TaPo₂Te₃ (Cmcm, #63) / r2SCAN, intrinsic part, bands filled at 300 K / intrinsic spin Hall conductivity calculated with r²SCAN: 187 ħ/e S/cm / r2SCAN spin Hall conductivity with spin polarization parallel to the spin current: 463 ħ/e S/cm
HfTaCP (R3m, #160) / r2SCAN, intrinsic part, bands filled at 300 K / intrinsic spin Hall conductivity calculated with r²SCAN: -416 ħ/e S/cm / r2SCAN spin Hall conductivity with spin polarization parallel to the spin current: 98 ħ/e S/cm
HfTa₉Nb₂C₆ (P31m, #157) / r2SCAN, intrinsic part, bands filled at 300 K / intrinsic spin Hall conductivity calculated with r²SCAN: -1200 ħ/e S/cm
Sc₅W₃IrHg (R3m, #160) / r2SCAN, intrinsic part, bands filled at 300 K / intrinsic spin Hall conductivity calculated with r²SCAN: -61 ħ/e S/cm / r2SCAN spin Hall conductivity with spin polarization parallel to the spin current: 140 ħ/e S/cm